When monoclinic CsLu(SeO₃)I₂ (P2₁/m, No. 11) is calculated with HSE06, the ΔE_f is -1.81 eV atom⁻¹.
We ran HSE06 on orthorhombic Y₂WO₆ (P2₁2₁2₁, No. 19) and found that its calculated E_g^dir is 5.02 eV.
We ran r2SCANh on monoclinic LaSbS₃ (P2₁/m, No. 11) and found that its magnetic moment is 0.00 μB per atom.
We ran r2SCAN+U on FeTi2SbO8 (C2/m) and found that its B_0 is 216 GPa.
When tetragonal Ni₅Te₄ (I4/m, No. 87) is calculated with r2SCAN, with independent particles, the optical constant k of the film at 365 nm is 1.78 and the real part of the film's complex refractive index at 365 nm is 1.92.
We ran r2SCANh on orthorhombic Cu₂TiTe₃ (Pmmn, No. 59) and found that its calculated E_g is 1.03 eV.
When In4GaN5 (Cmc21) is calculated with Meep, on r2SCAN+rVV10 with the gap of HSE06, the wire grid polarizer contrast ratio at 193 nm is 42.7 dB and the optical transmission through the wire-grid polarizer (WGP) at 193 nm is 27 %.
When tetragonal RbSrSb (P4/nmm, No. 129) is calculated with HSE06, the calculated E_g is 1.77 eV.
We ran r2SCAN, static, by perturbation theory on rhombohedral AgPbZrVO₆ (R3m, No. 160) and found that its directional maximum of static d_SHG for like polarizations is 30.14 pm/V and its static powder SHG coefficient is 18.75 pm/V.
When Tb2Ni6ZnAl8Si (Cmmm) is calculated with phonons alone in r2SCAN, at 300 K, the r2SCAN electron mean free path at 300 K is 13.7 nm.
When orthorhombic KBa₃AgHgBi₂ (Pmm2, No. 25) is calculated with HSE06, the calculated E_g^dir is 0.34 eV.
We ran r2SCAN on Mg6GeO8 (Fm-3m) and found that its B_0 is 151 GPa.